1. pair of neutral K and Pt atoms in vacuum, collision: head-on, energy: CM frame, electronic state: lowest found: scalar-relativistic CCSD(T) (remark: not checked against measurements; lacks spin-orbit coupling, which matters here) distance of closest approach r$_0$ at E = 1 eV 1.848 angstrom, distance of closest approach r$_0$ at E = 3 eV 1.740 angstrom, distance of closest approach r$_0$ at E = 10 eV 1.555 angstrom, distance of closest approach r$_0$ at E = 30 eV 1.341 angstrom, distance of closest approach r$_0$ at E = 100 eV 1.081 angstrom
2. system of two uncharged Sc atoms in free space, collision: head-on, energy: CM frame, electronic state: lowest found: scalar-relativistic CCSD(T) (remark: not checked against measurements) distance of closest approach r$_0$ at E = 1000 eV 0.4834 angstrom, distance of closest approach r$_0$ at E = 3000 eV 0.3211 angstrom
3. pair of neutral Ne and Fe atoms in vacuum, collision: head-on, energy: CM frame, electronic state: lowest found: scalar-relativistic MP2 (remark: not checked against measurements) distance of closest approach r$_0$ at E = 1000 eV 0.404 angstrom, distance of closest approach r$_0$ at E = 3000 eV 0.2576 angstrom
4. an isolated pair of neutral Co and Pt atoms, lowest electronic state found, head-on collision, by centre-of-mass energy: scalar-relativistic Hartree-Fock (remark: not checked against measurements) distance of closest approach r$_0$ at E = 300 eV 0.864 angstrom, distance of closest approach r$_0$ at E = 1000 eV 0.651 angstrom, distance of closest approach r$_0$ at E = 3000 eV 0.4758 angstrom